When p-type conduction in Ba2OSe [P4/nmm, #129] is calculated with r2SCAN + spin-orbit coupling, the thermopower at 600 K for a doping level of 1e+18 cm⁻³ is 736 uV/K, the thermopower at 600 K for a doping level of 1e+19 cm⁻³ is 537 uV/K, the thermopower at 600 K for a doping level of 1e+20 cm⁻³ is 341 uV/K and the thermopower at 600 K for a doping level of 1e+21 cm⁻³ is 157 uV/K.